Computed values

formula  system  theory  remark  result
La$_2$Si$_2$O$_7$ glass  reaction La-O + H2 → La-H + H-O of one molecule with one La-O bond, at one 2.53 Å bond picked as typical, with the attacked La bonded to 8 O, and the leaving O to 4 La at angles of 93°, 103° and 111° to the bond  r2SCAN on r2SCAN+rVV10 geometries  barely checked against measurements; a learned potential made the glass; other bonds change too; probably about 0.2 eV too low, to judge by coupled cluster on molecules; the search is unsure in glasses with a metal  activation energy relative to the molecule's lowest-energy state next to the bond 1.58 eV
α-cristobalite SiO$_2$(101) surface with 4.9 single silanol groups/nm²  reaction O-H* + Pd(acac)2 → O-Pd(acac)* + Hacac (first ligand exchange), 1.63 nm² cell  r2SCAN+rVV10  this method missed its lab check on barriers  ΔE‡ relative to the adsorbed reactants 1.10 eV; TS energy relative to isolated reactants -0.43 eV; reverse energy barrier from the product state before desorption 0.40 eV
Ge(110), with one H on each top Ge atom  etch step F2(g) → F (on the site's neighbour Ge) + F (on the site's own Ge), with the surface's Ge-Ge (the named bond) parted (the first reaction of F2 near the Ge-Ge chain bond of (*Ge)(*GeH)2GeF), 1.36 nm² cell  r2SCAN+rVV10  this method missed its lab check on barriers; another bond may react more easily; no saddle was found  activation energy E$_a$ referenced to the path's starting point 0.00 eV
β-Si$_3$N$_4$(0001) surface with 6.0 NH$_2$/nm² and 6.0 NH/nm²  reaction N-GaEt2* + N2H4 → N-GaEt(NHNH2)* + C2H6 (co-reactant's ligand exchange; following N-H* + GaEt3 → N-GaEt2* + C2H6; the grafted Ga is bonded to one N and one NH2 of the surface), 1.50 nm² cell  RPBE//r2SCAN+rVV10  r2SCAN+rVV10 missed its lab check on barriers  ΔE‡ relative to the adsorbed reactants 1.62 eV; TS energy relative to isolated reactants 1.54 eV; reverse barrier, transition-state energy minus that of an intermediate 2.21 eV
Si(111)-F surface  reaction H(g) + F* → HF(g) (abstraction by a radical) at a surface Si atom, 1.15 nm² cell  HSE06-D3(BJ)//r2SCAN+rVV10  r2SCAN+rVV10 missed its lab check on barriers  activation energy with respect to the adsorbed reactant 0.99 eV; E$_{TS}$ relative to separated reactants 0.97 eV; energy barrier of the reverse surface reaction, from adsorbed products 1.56 eV; overall barrier height, largest energy difference between any state and a later, higher one, counting desorption 0.99 eV
fluorinated (0001)-oriented alpha-phase Al$_2$O$_3$, fluorine areal density 15.3×10¹⁴ cm⁻²  ligand transfer F* + SiCl4 → Cl* + SiFCl3, which hands Cl to a top Al atom (originally bonded to 3 O and 3 F; already with 2 Cl in place of as many F), 1.37 nm² cell  HSE06-D3(BJ)//r2SCAN+rVV10  r2SCAN+rVV10 missed its lab check on barriers; a higher saddle may lie on the way; a lower path may exist; a surface atom is also pulled from its site  reaction barrier with respect to the adsorbed reactant 2.85 eV; transition state energy with respect to the separated reactants 2.37 eV; transition-state energy relative to the adsorbed products 1.11 eV; maximum energy climb along the path through desorption, from any state to a later one 2.85 eV
hydroxylated m-HfO$_2$(-111) (2.3 terminal OH, 2.3 bridging OH and 2.3 H$_2$O per nm²)  reaction O-H* + Sn(NMe2)4 → O-Sn(NMe2)3* + HNMe2 (first ligand exchange), 1.31 nm² cell  ωB97M-V//r2SCAN+rVV10  r2SCAN+rVV10 missed its lab check on barriers; a barrierless path may exist  activation energy with respect to the adsorbed reactant 0.16 eV; E$_{TS}$ relative to separated reactants -1.07 eV; energy barrier of the reverse surface reaction, from adsorbed products 0.14 eV
clean Ge(001)-2×1  reaction SiH3CH3(g) → SiH2CH3* + H* (dissociative adsorption; SiH2CH3 goes to the P atom and H to the Ge atom) at the two atoms of one dimer (bare Ge and bare P), 2.56 nm² cell  rev-vdW-DF2//r2SCAN+rVV10  r2SCAN+rVV10 missed its lab check on barriers  activation energy with respect to the adsorbed reactant 0.47 eV; E$_{TS}$ relative to separated reactants 0.11 eV; ΔE‡_rev 1.34 eV